Simulation summary

HSE06 gives CdAs2O6 in P-31m, No. 162 a computed direct band gap of 4.64 eV.